{"compound": "α-Al2O3", "space_group": "R-3c, No. 167", "system": "hydrogen interstitial defect (H_i), charge 0, spin 1/2, about S6 symmetry, nucleus: O with 4 Al at 1.86 to 1.97 Å, 4.64 Å from the atom with the most spin, mean of 6 alike", "method": "r²SCAN on HSE06 geometries", "remark": "this charge is never the stable one; in a test radical the isotropic part was over 25% off the all-electron value", "isotropic ¹⁷O hyperfine coupling a [MHz]": -1.75, "axial ¹⁷O hyperfine coupling b (A∥ = a + 2b) [MHz]": -0.33}
{"compound": "Ca/Zr co-doped rocksalt AlN with 4.17% Ca and 4.17% Zr on the cation sites", "system": "fully relaxed, single Al44Ca2Zr2N48 SQS", "method": "HSE06 on r²SCAN+rVV10 geometries", "remark": "the same calculation in r2SCAN+rVV10 missed its lab check", "energy relative to the wurtzite phase [meV per formula unit]": 292.7}
{"compound": "amorphous InGaZnO4 of low density (5.53 g/cm³)", "system": "O atom (bonded to 2 In, 1 Ga and 1 Zn; 2.50 Å from the defect) at an O vacancy holding two H (charge +2; as one H on metal and a hydroxyl; the missing O was bonded to 4 In; nearest metals In at 2.3 Å, In at 2.3 Å, In at 2.3 Å, In at 2.6 Å and Ga at 3.6 Å)", "method": "r²SCAN", "remark": "such values missed their lab check; a learned potential made the glass", "quadrupole coupling C_Q of ¹⁷O [MHz]": 3.10, "field-gradient asymmetry η": 0.10}
{"compound": "aqueous cleavage of the Hf-O bond of Hf(OH)3-OZr(OH)3 (a cluster model of doped or mixed HfO2) by HF", "system": "plus 3 explicit H2O, etchant conc. 1 M, route beginning with attachment of the incoming group to the metal", "method": "ωB97M-V/SMD//B3LYP-D4", "remark": "this method missed its lab check; the metal has fewer neighbors than in many solids, so may react far more easily than its film; the metal may hold too few waters; ωB97M-V's barriers on metals are below measured ones; forms with a further bridge, which can be much lower, were left out", "Gibbs energy barrier at 25 °C (largest rise from the reactants or any minimum reached first) [kJ/mol]": 78.5, "log10 of the Eyring rate per bond in s⁻¹ (25 °C, 1 mol/L of etchant)": -1.0}
{"compound": "H/4H-SiC(0001) (1 ML, Si on-top sites)", "system": "band of the antisymmetric Si-C stretch of CH3 bonded to Si (mixed with the rock of CH3 bonded to Si; 2 modes per cell) at the reacting site after the step Si-H* + SiMe3(NMe2) → Si-SiMe3* + HNMe2, computational cell 1.0 nm² in area", "method": "rev-vdW-DF2", "remark": "the product may have lower forms", "harmonic wavenumber (intensity-weighted mean) [cm-1]": 663}
{"compound": "unpassivated silicon (100) in the p(2×2) tilted-dimer structure", "system": "O atom (bonded to C; 4.2 Å above the adsorbate-free surface's top heavy atom; one of 3 alike) of intact adsorbed Mo(CO)6, adsorbed at a surface density of 0.85 × 10¹⁴ per cm²", "method": "r²SCAN on r²SCAN+rVV10 geometries", "remark": "at best metastable, as a reacted form is lower; less sure, as electrons probably drifted into a level that the hole pulls down", "Bader charge of O (with the core hole, counting its charge) [e]": -0.68, "adsorbate's gain of Bader electrons with the core hole (which overstates the charge transfer)": 0.24}
{"compound": "GaN", "system": "antisite gallium on the nitrogen sublattice (GaN), net magnetization 1 μB (q = +3), 2 μB (q = +2), metastable geometry for q = +2", "method": "HSE", "remark": "one charge is never the lowest (negative U); one vibration describes it poorly; such barriers missed their lab check, and real ones can be far lower", "Marcus capture barrier (electron capture at charge +3) [eV]": 0.23, "Marcus capture barrier (hole capture at charge +2) [eV]": 0.00}
{"compound": "an isolated pair of neutral Hf and Au atoms", "system": "lowest electronic state found, relative to the separate atoms", "method": "scalar-relativistic PBE0", "remark": "not checked against measurements", "interaction energy (0.45 Å apart) [eV]": 7516.3, "interaction energy (0.5 Å apart) [eV]": 5288.9, "interaction energy (0.6 Å apart) [eV]": 2674.6, "interaction energy (0.7 Å apart) [eV]": 1461.7, "interaction energy (0.8 Å apart) [eV]": 835.0, "interaction energy (0.9 Å apart) [eV]": 491.6}
{"compound": "Si0.5Ge0.5(100)-(2×1), with one H on each dimer atom", "system": "O atom (in Cl2HMoO; bonded to Mo) of reacted MoO2Cl2 (split into Cl2HMoO (with H from the slab, on Ge) and O (on Si)), coverage 0.82 per nm²", "method": "HSE06 ΔSCF on r²SCAN+rVV10 geometries", "remark": "not checked against measurements; one random arrangement of the alloy; other products may be lower; less sure, as electrons probably drifted into a level that the hole pulls down", "core-level O 1s binding-energy shift (relative to O bonded to Mo in gaseous MoO2Cl2) [eV]": -2.36}
{"compound": "gas-phase ion-pair dissociation e⁻ + SeHI → SeH⁺ + I⁻ + e⁻", "method": "B2GP-PLYP-D3(BJ)//ωB97X-D3(BJ)", "remark": "not checked against measurements", "thermochemical threshold energy at 0 K [eV]": 8.47}
{"compound": "Pca2₁ Hf0.5Zr0.5O2 with Y on 3.12% and Ta on 3.12% of the cation sites", "system": "fully relaxed, one Hf15Zr15YTaO64 special quasirandom structure (SQS), single-domain, x_1 along the long axis and x_3 along P, with P referenced to fluorite", "method": "GGA-PBEsol", "remark": "not checked against measurements", "elastic constant C44 [GPa]": 85, "elastic constant C55 [GPa]": 87, "elastic constant C66 [GPa]": 126}
{"compound": "adsorbed SiCl2CH3 on Co(0001)", "method": "RPBE//rev-vdW-DF2", "remark": "the same calculation in rev-vdW-DF2 missed its lab check", "formation energy (against CH4(g), SiH4(g), HCl(g) and H2(g)) [eV]": -1.44}
{"compound": "elementary step SiClN(C(CH3)(NCH3))(CH3)* → SiCl* + Me-amd* on CoSi(100) with mixed Co/Si termination", "system": "Me-amd: N,N'-dimethylacetamidinate", "method": "harmonic transition-state theory on RPBE//rev-vdW-DF2", "log10 of the forward rate constant in s⁻¹ (200 °C)": 12.6, "log10 of the forward rate constant in s⁻¹ (300 °C)": 12.6, "log10 of the forward rate constant in s⁻¹ (400 °C)": 12.6, "log10 of the backward rate constant in s⁻¹ (300 °C, per site at unit coverages)": 8.0}
{"compound": "the gas-phase ion-pair formation e⁻ + MoCpCl2 → MoCl2⁻ + Cp⁺ + e⁻", "method": "ωB97M-V//ωB97X-D3(BJ)", "remark": "not checked against measurements", "thermochemical threshold energy at 0 K [eV]": 9.76}
{"compound": "gas-phase dissociative electron attachment e⁻ + InMe(acac) → InMe + acac⁻", "system": "acac: acetylacetonato", "method": "PBE0-D3(BJ)//ωB97X-D3(BJ)", "remark": "not checked against measurements", "thermochemical threshold energy at 0 K [eV]": -0.31}
{"compound": "adsorbed Ru cluster of 3 atoms on alpha-cristobalite SiO2 (101) having 4.9 NH2 sites per nm²", "system": "lowest-energy geometry found, no chemical reaction with the support", "method": "r²SCAN+rVV10", "remark": "this method missed its lab check; may include a change of the surface itself; rests on an intact structure that is metastable against reacting with the surface; the surface is metastable, as it has a lower form", "energy per atom relative to the bulk metal [eV]": 3.77, "binding energy per atom against free atoms (positive if bound) [eV]": 2.90}
{"compound": "clean (111) surface of copper", "system": "reaction HfCl4 → HfCl3* + Cl* at a full inhibitor layer of trichloro(propyl)silane (bound by Si(nPr)Cl3 → SiC3H7Cl2* + Cl*; 2.0 per nm²), less one molecule per cell,, at a gas pressure of 10 Pa, in a 1.48 nm² simulation cell", "method": "transition-state theory on r²SCAN+rVV10", "remark": "not checked against measurements; the product can fall back, so it assumes a further step that takes 1 s; with estimated vibrations", "log10 of the net rate per site in s⁻¹, ignoring competing reactions (150 °C)": -0.5, "log10 of the net rate per site in s⁻¹, ignoring competing reactions (250 °C)": -0.3, "log10 of the net rate per site in s⁻¹, ignoring competing reactions (350 °C)": -1.1}
{"compound": "adsorbed AlF3 on Mo(321)", "method": "optB88-vdW//rev-vdW-DF2", "remark": "the same calculation in rev-vdW-DF2 missed its lab check", "adsorption energy (negative if bound) [eV]": -2.66, "formation energy (against Al(s), HF(g) and H2(g)) [eV]": -6.72}
{"compound": "an isolated pair of neutral O and Kr atoms", "system": "lowest electronic state found, relative to the separate atoms", "method": "scalar-relativistic ωB97M-V", "remark": "not checked against measurements", "interaction energy (0.15 Å apart) [eV]": 9611.9, "interaction energy (0.2 Å apart) [eV]": 5568.9, "interaction energy (0.25 Å apart) [eV]": 3594.7, "interaction energy (0.3 Å apart) [eV]": 2384.2, "interaction energy (0.35 Å apart) [eV]": 1625.6, "interaction energy (0.4 Å apart) [eV]": 1142.3}
{"compound": "p(2×2)-O/Ir(111) (0.25 ML, fcc hollow)", "system": "N atom (bonded to 2 C and Zr; one of 2 alike) of intact adsorbed Zr(NMe2)4, adsorbed at a surface density of 0.98 × 10¹⁴ per cm²", "method": "RPBE ΔSCF on r²SCAN+rVV10 geometries", "remark": "not checked against measurements", "core-level N 1s binding-energy shift (relative to N bonded to 2 C and Zr in gaseous Zr(NMe2)4, after adding the adsorbate-free surface's work function) [eV]": 0.09}
{"compound": "the gas-phase addition MoO2Br2 + CH3OH → MoO(CH3O)(OH)Br2", "method": "ωB97X-D3(BJ)", "activation entropy at 298 K and 1 bar (from separated reactants, singlet path) [J/(mol K)]": -166.2, "zero-point contribution to the activation enthalpy (from separated reactants, singlet path) [kJ/mol]": -5.9}
{"compound": "dissociation of adsorbed CH3CH2OH into adsorbed CH2CH2OH and H on CO-precovered Rh(111) (9.9 CO per nm²)", "system": "slab area 1.01 × 10⁻¹⁴ cm² per cell", "method": "rev-vdW-DF2", "C-H distance in the transition state (breaking bond) [Å]": 1.60, "magnitude of the transition state's imaginary frequency (rigid slab) [cm-1]": 908, "net Bader charge on the adsorbate in the transition state [e]": 0.18, "zero-point correction to the forward barrier [eV]": -0.16}
{"compound": "β-Ga2O3", "space_group": "C2/m", "system": "Mg on Ga's site, charge +1, spin 1, on the Ga site with 6 O at a mean 2.00 Å, about C1 symmetry, nucleus: Ga with 4 O at 1.81 to 1.90 Å, 3.34 Å from the atom with the most spin", "method": "HSE", "remark": "the sign means little, as η is near 1", "quadrupole coupling eQVzz/h of ⁶⁹Ga [MHz]": -28.2, "field-gradient asymmetry η": 1}
{"compound": "clean (0001) surface of ruthenium", "system": "reaction TaCl5 → TaCl4* + Cl* at a full inhibitor layer of aniline (bound by aniline → C6H6N* + ½ H2; 1.9 per nm²), less one molecule per cell,, at a gas pressure of 10 Pa, in a 1.57 nm² simulation cell", "method": "transition-state theory on optB88-vdW//r²SCAN+rVV10", "remark": "not checked against measurements; with estimated vibrations", "Arrhenius activation energy of the reaction from the adsorbed state (400 °C) [eV]": 0.39, "log10 of the rate constant of the reaction from the adsorbed state in s⁻¹ (400 °C)": 10.3, "log10 of the reverse rate constant in s⁻¹ (400 °C)": 6.5, "log10 of the forward rate per site in s⁻¹, ignoring the reverse reaction (400 °C)": 4.0}